Computed values

crystal	symmetry	theory	result
Ni2PdAl2	P4/mbm	DFT-r2SCAN	Bader partial charge averaged over Ni sites -1.63 e; Bader partial charge averaged over Pd sites -0.59 e; Bader partial charge averaged over Al sites 1.92 e
KZn(BH4)Cl2	P2_1/m	DFT-r2SCAN	Bader partial charge averaged over K sites 0.89 e; Bader partial charge averaged over Zn sites 1.14 e; Bader partial charge averaged over B sites 1.78 e; Bader partial charge averaged over H sites -0.60 e; Bader partial charge averaged over Cl sites -0.70 e
BiMgF5	P21/c	DFT-r2SCAN	Bader partial charge averaged over Bi sites 2.27 e; Bader partial charge averaged over Mg sites 1.80 e; Bader partial charge averaged over F sites -0.81 e
cobalt niobium oxide Co2Nb2O7	C2/m	r²SCAN+U	Bader partial charge averaged over Co sites 1.46 e; Bader partial charge averaged over Nb sites 2.79 e; Bader partial charge averaged over O sites -1.21 e
SrMgZn10 intermetallic	Pmmm	DFT-r2SCAN	Bader partial charge averaged over Sr sites 1.30 e; Bader partial charge averaged over Mg sites 1.55 e; Bader partial charge averaged over Zn sites -0.29 e
barium copper phosphide Ba2CuP2	C2/m	r²SCAN+rVV10	Bader partial charge averaged over Ba sites 1.26 e; Bader partial charge averaged over Cu sites 0.00 e; Bader partial charge averaged over P sites -1.26 e
C5H5BBrF4N	C2/c	r²SCAN+rVV10	Bader partial charge averaged over C sites 0.22 e; Bader partial charge averaged over H sites 0.23 e; Bader partial charge averaged over B sites 2.52 e; Bader partial charge averaged over N sites -1.34 e; Bader partial charge averaged over Br sites 0.01 e; Bader partial charge averaged over F sites -0.87 e
C30H34O8	P-1	r²SCAN+rVV10	Bader partial charge averaged over C sites 0.25 e; Bader partial charge averaged over H sites 0.05 e; Bader partial charge averaged over O sites -1.16 e
Ag2InBi2 intermetallic	P2_1/m	r²SCAN+rVV10	Bader partial charge averaged over Ag sites -0.21 e; Bader partial charge averaged over In sites 0.39 e; Bader partial charge averaged over Bi sites 0.01 e
iron platinum arsenide Fe3PtAs4	Pm	DFT-r2SCAN	Bader partial charge averaged over Fe sites 0.59 e; Bader partial charge averaged over Pt sites -0.40 e; Bader partial charge averaged over As sites -0.34 e
Fe2Ni3Ir intermetallic	P2_1/m	DFT-r2SCAN	Bader partial charge averaged over Fe sites 0.57 e; Bader partial charge averaged over Ni sites -0.08 e; Bader partial charge averaged over Ir sites -0.88 e
MnAu8Zn5 intermetallic	I-4	DFT-r2SCAN	Bader partial charge averaged over Mn sites 1.04 e; Bader partial charge averaged over Au sites -0.52 e; Bader partial charge averaged over Zn sites 0.63 e